Q: What does DFT-PBEsol give for tetragonal ScGaAlN$_{3}$ [I4mm] (remark: doubtful)?
A: The electron effective mass is 0.25 m0.

Task: estimate the DFT (LDA) result for CdPbO2 [P4/nmm].
Answer: electron effective mass 0.48 m0

Q: What does DFT (LDA) give for w-boron nitride (+3% uniaxial strain along [0001], other dimensions held)?
A: The electron effective mass is 0.42 m0.

Task: estimate the PBE+D3(BJ) result for trigonal WMoS$_{3}$Se [P3m1] (+2% biaxial strain in the (0001) plane, other dimensions held) (remark: doubtful).
Answer: electron effective mass 0.62 m0

Task: estimate the DFT-PBEsol result for LiAlO2 [P41212] (+1.6% biaxial strain in the (001) plane, other dimensions held).
Answer: electron effective mass 0.47 m0

Task: estimate the r2SCAN+rVV10 result for hexagonal InGaS$_{2}$ [P6$_{3}$mc].
Answer: electron effective mass 0.19 m0

Task: estimate the DFT-r2SCAN result for monoclinic AuLiTe$_{4}$ [P2/c].
Answer: electron effective mass 0.22 m0

Task: estimate the LAK result for a free-standing 2D crystal of ScAlO$_{3}$ (scandium orthoaluminate).
Answer: electron effective mass 0.74 m0

Q: What does DFT-PBEsol give for chalcopyrite copper aluminum telluride?
A: The electron effective mass is 0.10 m0.

Task: estimate the r2SCAN+D3(BJ) result for trigonal MgB$_{2}$F$_{8}$ [P-3m1].
Answer: electron effective mass 0.65 m0

Task: estimate the DFT-r2SCAN result for monoclinic Ce$_{3}$ZrO$_{8}$ [C2/m] (remark: doubtful).
Answer: electron effective mass 6.20 m0

Q: What does SCAN give for tetragonal MgCl$_{2}$ (magnesium dichloride) [P4$_{2}$/mnm] (+2% biaxial strain in the (001) plane, other dimensions held)?
A: The electron effective mass is 0.39 m0.

Q: What does GLLB-SC give for W4SeTe7 [P3m1]?
A: The electron effective mass is 0.50 m0.

Q: What does DFT-PBE give for monoclinic Al$_{8}$P$_{7}$As [Cm]?
A: The electron effective mass is 0.32 m0.

Task: estimate the DFT-PBEsol result for rhombohedral Zn$_{5}$SSe$_{4}$ [R3m] (+0.5% biaxial strain in the (0001) plane).
Answer: electron effective mass 0.11 m0

Q: What does r2SCAN+rVV10 give for hexagonal Al$_{2}$NP [P-6m2]?
A: The electron effective mass is 0.18 m0.

Task: estimate the DFT-PBEsol result for orthorhombic InGaAlP$_{3}$ [Imm2] (remark: doubtful).
Answer: electron effective mass 0.17 m0

Q: What does DFT-r2SCAN give for orthorhombic SnGeHf$_{2}$O$_{8}$ [Cmm2] (at 6 GPa)?
A: The electron effective mass is 0.46 m0.

Task: estimate the DFT-r2SCAN result for tetragonal BaCaTi$_{2}$O$_{6}$ [I-42m].
Answer: electron effective mass 1.22 m0

Q: What does DFT-PBE give for Y2Ge2O5 [P-3m1]?
A: The electron effective mass is 0.41 m0.

Task: estimate the DFT (LDA) result for tetragonal ZrTiO$_{4}$ (zirconium titanate) [P-4m2] (at 5 GPa) (remark: doubtful).
Answer: electron effective mass 0.89 m0

Task: estimate the DFT-PBEsol result for monoclinic PbPS$_{3}$ [P2$_{1}$/c].
Answer: electron effective mass 0.55 m0

Task: estimate the PBE+D3(BJ) result for trigonal SnSeS [P3m1].
Answer: electron effective mass 0.29 m0

Q: What does revPBE+D3 give for monoclinic Mg$_{2}$GeSiN$_{4}$ [Pc]?
A: The electron effective mass is 0.29 m0.